Calculated properties

PBEsol on HSE06 geometries run on monoclinic ZrO2 (space group P21/c), C on O's site next to Ca on Zr's site, charge -1, spin 1/2, on the O site with 3 Zr at a mean 2.09 Å, about C1 symmetry, nucleus: Zr with 6 O at 2.05 to 2.31 Å and 1 C at 2.25 Å, 2.25 Å from the atom with the most spin (remark: the sign means little, as η is near 1) finished: ⁹¹Zr quadrupole coupling constant CQ = -27.1 MHz
ωB97M-V/C-PCM//B3LYP-D4 run on the aqueous cleavage of the Zr-N bond of ZrF3-NH2 (a cluster model of the oxidised surface of a nitride of Zr) by HF with H3O⁺, 3 further explicit waters, etchant at 1 mol/L, its parts already together, a path on which the metal first binds the new group (remark: this method missed its lab check; the change with temperature is unreliable; the metal has fewer neighbors than in many solids, so may react far more easily than its film; the metal may hold too few waters; ωB97M-V's barriers on metals are below measured ones) finished: log10 of the reaction rate per bond in 1/s from the Eyring equation at 80 °C with the preassociated etchant complex at 1 M = 2.8
LAK ΔSCF on r2SCAN geometries run on amorphous In-Ga-Zn-O (In:Ga:Zn = 5:1:3), hydroxyl's O at an O vacancy holding two H (charge +2) (remark: a learned potential made the glass; without the cell's charged background, about 0.2 eV higher per unit of positive charge; some sites include a lasting rearrangement of the glass) finished: mean O 1s binding energy of 6 sites minus that of all O atoms in the defect-free film = 1.54 eV, Eb(O 1s, lowest of 6 sites) − Eb(O 1s, defect-free film mean) = 1.10 eV, highest of 6 site-resolved oxygen 1s binding-energy shifts, with the oxygen mean in the defect-free film taken as zero = 1.81 eV, O 1s core-level shift (CLS) averaged over the 3 sites with 3 In as bonded neighbours and referenced to the mean O binding energy in the defect-free film = 1.39 eV, chemical shift of the O 1s binding energy with respect to its average in the defect-free film, averaged over the 3 O atoms bound to 1 In and 2 Zn = 1.70 eV
rev-vdW-DF2 run on N adatom on the Al-terminated Al3Ti(110) surface, least tightly bound of 4 adsorbed N per cell (5.7 per nm²), on its energetically most favorable site, with the others kept on the surface finished: N vib. freq. (fixed host, min. of 3 modes) = 386 1/cm, N local vibrational mode (LVM) frequency, middle of three, host frozen = 516 1/cm, vibrational wavenumber of N in the frozen host (highest of its three modes) = 585 1/cm
LAK on r2SCAN geometries run on amorphous In-Ga-O with In:Ga = 1:1, O atom (bonded to 2 In and 2 Ga; to 2 In and 1 Ga without the defect; 3.86 Å from the defect) at an O vacancy holding two H (charge +2; as one H on metal and a hydroxyl; the missing O was bonded to 3 Ga; nearest metals Ga at 1.9 Å, Ga at 2.0 Å, Ga at 2.4 Å, In at 3.3 Å and Ga at 3.3 Å) (remark: such values missed their lab check; a learned potential made the glass) finished: ¹⁷O C_Q = 3.07 MHz
optB86b-vdW on r2SCAN geometries run on HfC (hafnium carbide) (space group #225), ruthenium diffusion by exchange with a vacancy, substituting for Hf, as a complex with a vacant Hf site (remark: not checked against measurements) finished: Eb(solute–vacancy), with Eb > 0 for attraction = 1.14 eV
r2SCAN run on FeAl (iron monoaluminide) (space group #221), [111] tensile deformation with full transverse and shear relaxation (remark: a lower, probably false magnetic state was set aside; run without spin, though a magnetic state lies lower at the highest stress; past the first instability in r2SCAN) finished: deformation energy ΔE at 17.5% strain in tension = 244.8 meV per atom, deformation energy ΔE at 20% strain in tension = 295.6 meV per atom, deformation energy ΔE at 22.5% strain in tension = 346.7 meV per atom, deformation energy ΔE at 25% strain in tension = 398.1 meV per atom, deformation energy ΔE at 27.5% strain in tension = 449.2 meV per atom, deformation energy ΔE at 30% strain in tension = 499.6 meV per atom
LC-ωPBE-D3(BJ)/SMD//B3LYP-D4 with no outer waters run on aqueous conversion of [Sc(C6H6O7)(H2O)4]⁺ (distorted pentagonal bipyramidal, singlet, ligand bound by 1 alcohol OH and 2 carboxyl O, protonated at carboxyl O and coordinated alcohol O) to [Sc(C6H6O7)(H2O)5]⁺ (capped trigonal prismatic, singlet, ligand bound by 2 carboxyl O, protonated at alcohol O and carboxyl O), balanced by liquid water; ligand, in any protonation state: citrate (remark: not checked against measurements) finished: standard-state Gibbs free energy change (25 °C) = 31.3 kJ mol⁻¹
r2SCAN run on amorphous In-Ga-O with In:Ga = 2:1, 11 O atoms (those within 4 Å of the defect) at an O vacancy holding one H (charge +1; as H on metal; the missing O was bonded to 4 In; nearest metals In at 2.2 Å, In at 2.2 Å, In at 2.5 Å, In at 2.6 Å and Ga at 3.6 Å) (remark: not checked against measurements; a learned potential made the glass; without the cell's charged background, about 0.2 eV higher per unit of positive charge) finished: mean O 1s binding energy shift in the initial-state approximation, relative to the same atoms without the defect = 0.14 eV
harmonic transition-state theory on RPBE//rev-vdW-DF2 run on HCHO* dissociating to HCO* + H* on Al/Cu-terminated θ-CuAl2(101) (remark: the surface itself rearranges) finished: log10(k_rev/s⁻¹) at 300 °C, per site at unit coverages = 10.9
HSE06 on r2SCAN geometries run on amorphous In-Ga-O with In:Ga = 1:5, O atom (bonded to 2 In and 2 Ga at 1.93 to 2.40 Å), no defects, quench #7 (remark: such values missed their lab check; a learned potential made the glass; the sign means little, as η is near 1) finished: ¹⁷O C_Q = 2.69 MHz
r2SCAN + Kubo-Greenwood on PBEsol geometries run on W48N12O40 with an amorphous structure, prepared by melt quenching, static atoms (remark: this method missed its lab check on glasses; the true value may be far higher, owing to localization; a learned potential made the glass) finished: residual (temperature-independent) part of the resistivity = 443 uOhm cm
rev-vdW-DF2 run on Langmuir–Hinshelwood step BH3* + F* → BH2* + HF* on the (111) surface of Rh precovered with 11.9 F per nm², 1.01 nm² surface supercell (remark: not checked against measurements; an adsorbed state may be short-lived) finished: surface reaction energy ΔE, each adsorbate in its own cell = -2.13 eV
ωB97X-D3(BJ) run on transition state of the gas-phase silylation Ni(Me-amd)2 + Si2H6 → Ni(Me-amd)(SiH3) + SiH3N(C(CH3)(NCH3))(CH3), singlet path, step 2 of 2; Me-amd: N,N'-dimethylacetamidinate (remark: spin-contaminated) finished: Si–N distance (bond formed in the reaction) = 2.29 Å, bond order (Mayer) of the Si–N bond formed on going from reactants to products = 0.35
PBEsol on HSE06 geometries run on wurtzite AlN (space group P63mc), Be on Al's site next to a vacancy of N, charge +1, spin 1/2, about Cs symmetry, nucleus: Al with 3 N at 1.84 to 1.85 Å, with the most spin, mean of 2 alike finished: ²⁷Al quadrupolar coupling constant = 20.6 MHz, integrated spin magnetization in the atom's Voronoi volume = 0.233 electrons
harmonic transition-state theory on optB88-vdW//rev-vdW-DF2 run on the reaction CHC* → C2* + H* on Si/Ti-terminated Ti5Si3(0001) (remark: the same calculation in rev-vdW-DF2 missed its lab check on barriers; the program warned about an electronic state; an adsorbed atom has sunk below the surface) finished: log10(k_rev/s⁻¹) at 300 °C, per site at unit coverages = -10.4
DD-PBE0 on HSE06 geometries run on α-aluminum oxide, germanium at the aluminum position neighboring carbon at the aluminum position (Ge_Al–C_Al), -1 charge state, S = 1/2, symmetry close to C3 (remark: this charge is never the stable one) finished: integrated spin density summed over all Al sites = 0.02 electrons, integrated spin density summed over all C sites = 0.02 electrons, integrated spin density summed over all Ge sites = 0.47 electrons, integrated spin density summed over all O sites = 0.49 electrons
HSE06 run on diffusion of the B interstitial or interstitialcy along the Σ5 (310)[001] symmetric tilt grain boundary in diamond-cubic Si, charge state 0 (remark: not checked against measurements; a filled level lies in the conduction band, so the defect's own charge may not be the cell's) finished: lowest-direction migration energy relative to bulk = 0.53 eV, migration barrier in the easiest direction minus the bulk's, plus the segregation energy = -0.60 eV
transition-state theory with Eckart tunneling on ωB97M-V//ωB97X-D3(BJ) run on gas-phase protolysis TaH3Cp2 + N2H4 → TaH3(NH2NH)Cp + CpH (remark: this method missed its lab check on rates) finished: log10 of the high-pressure-limit rate constant (cm³ molecule⁻¹ s⁻¹) at 100 °C = -34.0, log10 of the high-pressure-limit rate constant (cm³ molecule⁻¹ s⁻¹) at 200 °C = -29.9, log10 of the high-pressure-limit rate constant (cm³ molecule⁻¹ s⁻¹) at 300 °C = -27.2, log10 of the high-pressure-limit rate constant (cm³ molecule⁻¹ s⁻¹) at 400 °C = -25.2
r2SCAN run on MgZnO2 (Pmc21) with Ta on 6.25% of the Mg sites (1.3×10²¹ cm⁻³), ordered alloy, periodic array of neutral dopants, at the undoped r2SCAN lattice, site symmetry 1 (remark: not checked against measurements; another form is close in energy, and other methods may prefer it) finished: mean Ta nearest-neighbour bond length = 1.942 Å, shortest Ta nearest-neighbor distance = 1.879 Å, longest bond distance from Ta to its first coordination shell = 2.010 Å, distance of Ta from the ideal lattice position = 0.19 Å, average bond length of the replaced host atom before doping = 1.964 Å, ⟨Δa/a⟩ expected on full cell relaxation = 0.544 %
optB88-vdW//rev-vdW-DF2 run on CH3 adsorbed on Al-terminated RuAl(100) precovered with 14.9 Al per nm², 1.07 nm² cell (remark: the same calculation in rev-vdW-DF2 missed its lab check on clean surfaces; the layer is metastable) finished: E_ads (negative if bound) = -2.41 eV, adsorption energy relative to that on the clean surface (positive = destabilized) = -0.03 eV
r2SCAN run on amorphous In-Ga-Zn-O (In:Ga:Zn = 1:3:6), In atom (with a share of the trapped electrons; neighbours O at 2.06, 2.11 and 2.18 Å; nearest metal Ga at 2.63 Å; 1.62 Å from the defect) at an O vacancy (charge 0; the missing O was bonded to 1 In, 1 Ga and 2 Zn; nearest metals In at 1.6 Å, Ga at 1.9 Å, Zn at 2.1 Å, Zn at 2.1 Å and Zn at 3.5 Å) (remark: a learned potential made the glass) finished: gain ΔNs in sphere-integrated s-state occupation, referenced to the same atom in the defect-free system = 0.17
r2SCAN+rVV10 run on tetragonal (P42/nmc) Hf0.5Zr0.5O2 with Al on 3.12% of the cation sites, Gd on 3.12% of the cation sites and compensating vacancies on 1.56% of the O sites, stress-free, one quasi-random Hf15Zr15AlGdO63 cell finished: ρ = 8.139 g/cc, effective phonon frequency of the polar modes = 202 1/cm
HSE06-D3(BJ)//r2SCAN+rVV10 run on fluorinated m-HfO2(-111) with 18.3 F/nm², ligand transfer F* + SiHCl(CH3)2 → H* + SiFCl(CH3)2, which hands H to a top Hf atom (originally bonded to 5 F and 3 O), surface unit cell of 1.31 nm² (remark: r2SCAN+rVV10 missed its lab check on barriers; the starting site has a lower form; the surface is metastable, as it has a lower form) finished: ΔE‡ relative to the adsorbed state = 1.12 eV, ETS − E_separated reactants = 0.36 eV, reverse activation barrier relative to the adsorbed products = 0.24 eV
rev-vdW-DF2 run on Ir(111) with no preadsorbed species, band of the C-H stretch of CH bonded to two C, Ir and Pt (2 modes per cell) at the reacting site after the step Pt(MeCp)Me3 → C9H15Pt* + H* (Pt(MeCp)Me3 dissociates at a C-H bond of the ring's methyl), 1.0 nm² supercell (remark: the product may have lower forms) finished: mean length of the bonds involved in the stretch = 1.094 Å
r2SCAN-D4//ωB97X-D3(BJ) run on the reactant complex of the gas-phase protolysis TaH3Cp2 + HBr → TaH3CpBr + CpH, singlet (remark: not checked against measurements) finished: relative enthalpy at 298 K (vs. separated reactants) = -36.9 kJ mol⁻¹
CCSD(T) with a fixed core hole on r2SCAN+rVV10 geometries run on gaseous diethyl ether (Et2O), C atom (bonded to 3 H and C; one of 2 alike), one molecule in free space finished: XPS chemical shift of C 1s vs. C bonded to 4 H in CH4(g) = -0.21 eV
LDA on r2SCAN+rVV10 geometries run on a free-standing (101) film of 6 cation layers cut from tetragonal (P42/nmc) Hf0.5Zr0.5O2, indexed on a 3.6 × 3.6 × 5.2 Å cell, Hf and Zr in alternate planes, bare, doped with 1 Ce for Hf per 45 Å² cell, dopants in the second cation layer (remark: the same calculation in r2SCAN+rVV10 missed its lab check) finished: segregation energy of Ce from the film's middle, negative if favorable = 0.047 eV per Ce
r2SCAN run on amorphous Ga-Zn oxide (Ga:Zn = 1:2), Zn atom (bonded to 4 O; 3.94 Å from the defect) at an O vacancy (charge 0; the missing O was bonded to 3 Ga and 1 Zn; nearest metals Ga at 1.6 Å, Ga at 1.7 Å, Ga at 2.1 Å, Zn at 2.4 Å and Ga at 3.1 Å) (remark: not checked against measurements; a learned potential made the glass; with the core hole its sign may differ) finished: Zn 1s binding energy shift without final-state effects, relative to the Zn average in the defect-free film = 0.58 eV, initial-state Zn 1s core-level shift (CLS) from the same atom's binding energy in the pristine structure = -0.08 eV
PBEsol run on rock salt Al0.67Sc0.33N with As on 2.08% of the anion sites, fully relaxed Al32Sc16N47As supercell, one special quasi-random structure (remark: not checked against measurements) finished: a-axis lattice parameter = 4.243 Å
harmonic transition-state theory on RPBE//rev-vdW-DF2 run on reaction H2* + Cl* → HCl* + H* on Sc/Si-terminated ScSi(010) (axes c < a < b) (remark: freeing the products takes more than this barrier; probably too high; no saddle, and the path may rise further; a reactant or product has no intact minimum) finished: lg(kf/s⁻¹) at 200 °C, site-normalised, unit coverages = -6.7, lg(kf/s⁻¹) at 300 °C, site-normalised, unit coverages = -3.2, lg(kf/s⁻¹) at 400 °C, site-normalised, unit coverages = -0.7
r2SCAN with HSE06 band edges run on GaP (gallium phosphide), silver at an interstitial site (Ag_i) (remark: a lower state may be missing) finished: most positive stable charge state = 1 e, lowest stable charge state = -1 e